DFT results

interstitial H in amorphous In-W oxide (In:W = 5:1), 165-atom sample no. 3 by HISS (remark: a learned potential made the glass; the activation energy is too high, to judge by measurements on In-Ga-Zn oxides) => long-range diffusion barrier relative to the most stable site, q = +1 1.39 eV
non-crystalline InGaZnO4, reaction Zn-O + H2 → Zn-H + H-O of one molecule with one Zn-O bond, at one 1.97 Å bond picked for a low transition state, with the attacked Zn bonded to 4 O, and the leaving O to 2 Zn and 2 In at angles of 84°, 113° and 166° to the bond, with the molecule beside it, before it reacts by r2SCAN+rVV10 (remark: a learned potential made the glass) => d(Zn–O) between the attacked and leaving atoms 1.96 angstrom, distance between the attacked Zn and the attacking H of the molecule 3.49 angstrom, H(attacking)–H(transferred) distance 0.76 angstrom, internuclear distance r from the migrating H to the leaving-group O 3.53 angstrom
the first intermediate in the aqueous cleavage of the Si-N bond of SiF3-NHSi(NH2)3 (a cluster model of silicon nitride) by water, 3 further explicit waters, in pure water, associative path; at this point: adduct by ωB97M-V/SMD//B3LYP-D4 => Wiberg bond order between the central Si and the leaving N 0.79, charge of the central Si in Knizia's intrinsic atomic orbital scheme 1.97 e, partial charge on the leaving nitrogen from intrinsic atomic orbital analysis -1.20 e, Si-O WBO (newly formed bond) 0.46
decomposition of surface-bound MoO2Br2 to surface-bound MoO2Br and Br on Mo(321) with 12.6 coadsorbed NH per nm², 1.11 nm² cell by optB88-vdW//rev-vdW-DF2 (remark: the same calculation in rev-vdW-DF2 missed its lab check on clean surfaces' barriers; the clean surface's value is doubtful) => transition-state destabilisation relative to the clean surface, both energies referenced to the gas (positive = less stable) 2.67 eV
beta-Si3N4 (0001) (clean surface), C atom (bonded to 3 H and N; C-N 1.44 Å; one of 2 alike) of intact adsorbed Ti(NMe2)4, coverage 0.67 per nm² by r2SCAN ΔSCF on r2SCAN+rVV10 geometries (remark: not checked against measurements; the surface is metastable, as it has a lower form; at best metastable, as a reacted form is lower) => C 1s binding energy shift with respect to C bonded to 3 H and N in gaseous tetrakis(dimethylamido)titanium, average of 8 such atoms 1.77 eV, initial-state part of the C 1s shift (relative to C bonded to 3 H and N in gaseous Ti(NMe2)4, a mean over 8 such atoms) 2.72 eV, final-state (screening) part of the C 1s shift (relative to C bonded to 3 H and N in gaseous Ti(NMe2)4, a mean over 8 such atoms) -0.95 eV
MgCl2 (bulk) (space group R-3m), etch reaction MgCl2(s) + 2 Htfac(g) → Mg(tfac)2(g) + 2 HCl(g) (tfac = trifluoroacetylacetonate) by RPBE//r2SCAN+rVV10 (remark: only r2SCAN+rVV10 has a lab check's verdict) => energy of the overall reaction per atom removed 0.58 eV
In-Ga-Zn oxide (amorphous, 3:1:1 metal atomic ratio), O atom (bonded to 2 In, 1 Ga and 1 Zn; 2.35 Å from the defect) at an O vacancy holding one H (charge -1; as H on metal; the missing O was bonded to 3 In and 1 Ga; nearest metals Ga at 1.6 Å, In at 1.8 Å, In at 2.3 Å, In at 2.7 Å and In at 3.4 Å) by DFT-r2SCAN (remark: not checked against measurements; a learned potential made the glass; metals trap two of the electrons, and in HSE06 such forms are almost never as stable as charge +1; without the cell's charged background, about 0.2 eV higher per unit of positive charge; with the core hole its sign may differ) => initial-state O 1s core-level binding energy shift relative to the O average in the defect-free film 0.57 eV, initial-state O 1s core-level shift (CLS) from the same atom's binding energy in the pristine structure 0.40 eV
an O vacancy near the interface of La-doped HfO2/SiO2 on Si(001), 0.3 Å into the amorphous SiO2 from interface 3, the second interface of SiO2 with HfO2, total charge 0, reaction: the O vacancy + H2 → 2 H on its cations by RPBE + transition-state theory with a kT/h prefactor (remark: one path at one site in one model; not checked against measurements) => log₁₀ of the forward reaction rate (s⁻¹) including zero-point energy at 125 °C 11.0, log₁₀ of the forward reaction rate (s⁻¹) including zero-point energy at 400 °C 12.0, log10(k_reverse [s⁻¹]) at 125 °C, incl. ZPE 0.1, log10(k_reverse [s⁻¹]) at 400 °C, incl. ZPE 5.6